First-principles data

When CHF<sub>3</sub> adsorbed on amorphous Si<sub>3</sub>N<sub>4</sub> with 4.3 NH<sub>2</sub> and 4.3 NH per nm² (coverage 0.86 per nm², intact) is calculated with RPBE-D3//r²SCAN+rVV10 (remark: not checked against measurements; one small patch, and a learned potential made the glass; the surface is metastable, as it has a lower form), the E<sub>ad</sub> (negative values indicate attraction to the surface) is -0.49 eV.

We ran HSE06-D3//r²SCAN+rVV10 on tricarbonyl(1,3-cyclohexadiene)ruthenium adsorbed on amorphous SiO2 with 2.1 OSiMe3 and 2.1 OH per nm² (coverage 0.69 per nm², intact) (remark: not checked against measurements; one small patch, and a learned potential made the glass; the surface is metastable, as it has a lower form) and found that its E<sub>ad</sub> (negative values indicate attraction to the surface) is -0.84 eV.